According to rev-vdW-DF2, a sheet of SnSc2Se4 (remark: doubtful) has an ionisation energy of 5.50 eV.

At the PBEsol+D3 level, a two-dimensional crystal of antimony oxysulfide (Sb2OS2) (+4.8% uniaxial strain in its plane, at right angles to a shortest lattice vector) shows an ionisation energy of 5.35 eV.

According to GGA-PBEsol, a two-dimensional crystal of stannous oxide (SnO) has an ionisation energy of 5.54 eV.

At the rSCAN level, a two-dimensional crystal of S3SeSn2 (+3% biaxial strain in its plane) (remark: doubtful) shows an ionisation energy of 6.83 eV.

According to GGA-PBEsol, a two-dimensional crystal of SSeTi (remark: doubtful) has an ionisation energy of 6.21 eV.

At the r2SCAN meta-GGA level, a two-dimensional crystal of BrClNi (remark: doubtful) shows an ionisation energy of 6.44 eV.

According to LAK, a sheet of SnS2 has an ionisation energy of 7.36 eV.

According to GGA-PBE, a two-dimensional crystal of Bi2SnTe4 has an ionisation energy of 5.02 eV.

According to GGA-PBEsol, a two-dimensional crystal of GeRhS6SnV (remark: doubtful) has an ionisation energy of 4.17 eV.

At the DFT-LDA level, a two-dimensional crystal of AsMn2PS6 (remark: doubtful) shows an ionisation energy of 5.13 eV.

According to GGA-PBE, a sheet of Mo2SeS3 has an ionisation energy of 5.65 eV.

According to PW91, a two-dimensional crystal of S5Se3Sn4 (-0.5% uniaxial strain in its plane, at right angles to a shortest lattice vector) (remark: doubtful) has an ionisation energy of 6.14 eV.

At the PBE+D4 level, a two-dimensional crystal of bismuth(III) telluride (Bi2Te3) shows an ionisation energy of 5.37 eV.

At the MS2 level, a two-dimensional crystal of SeTeW (remark: doubtful) shows an ionisation energy of 4.75 eV.

At the r2SCAN meta-GGA level, a two-dimensional crystal of As4Bi2Se6Te3 shows an ionisation energy of 5.76 eV.

According to LAK, a two-dimensional crystal of Mo2SSe3 (remark: doubtful) has an ionisation energy of 5.43 eV.

At the DFT-LDA level, a two-dimensional crystal of BiGeInTe4 (remark: doubtful) shows an ionisation energy of 5.44 eV.

According to GGA-PBEsol, a two-dimensional crystal of O2PbSn (+1.5% uniaxial strain along a shortest lattice vector, other dimensions held) (remark: doubtful) has an ionisation energy of 5.69 eV.

According to revPBE, a two-dimensional crystal of thallium gallium telluride (TlGaTe2) (remark: doubtful) has an ionisation energy of 4.58 eV.

According to GGA-PBE, a two-dimensional crystal of GeSSe (on the lattice of SnSSe) (remark: doubtful) has an ionisation energy of 6.75 eV.

According to HSEsol, a sheet of Bi5SbTe9 (-1% biaxial strain in its plane) has an ionisation energy of 5.55 eV.

According to r2SCAN meta-GGA, a sheet of Ga2SeS (remark: doubtful) has an ionisation energy of 6.40 eV.

At the r2SCAN meta-GGA level, a two-dimensional crystal of lead monoxide (PbO) (+1.5% uniaxial strain in its plane, at right angles to a shortest lattice vector) shows an ionisation energy of 4.77 eV.

At the revPBE level, a two-dimensional crystal of tungsten dioxide (WO2) shows an ionisation energy of 6.25 eV.

At the r2SCAN meta-GGA level, a two-dimensional crystal of HfSSe (+1.6% biaxial strain in its plane) shows an ionisation energy of 6.29 eV.

At the DFT-LDA level, a two-dimensional crystal of CdMoO6Se (+0.5% biaxial strain in its plane) shows an ionisation energy of 8.70 eV.

At the r2SCAN meta-GGA level, a two-dimensional crystal of GaS4SbSn (remark: doubtful) shows an ionisation energy of 5.18 eV.

According to DFT-LDA, a two-dimensional crystal of zinc(II) oxide (ZnO) has an ionisation energy of 4.96 eV.

According to r2SCAN meta-GGA, a two-dimensional crystal of BrClGe4P2 (remark: doubtful) has an ionisation energy of 5.53 eV.

According to GGA-PBE, a two-dimensional crystal of BiGeSbTe4 (remark: doubtful) has an ionisation energy of 5.21 eV.

At the PW91 level, a sheet of WMoTe4 shows an ionisation energy of 4.86 eV.

According to r2SCAN meta-GGA, a sheet of Hf3Zr2S10 has an ionisation energy of 6.76 eV.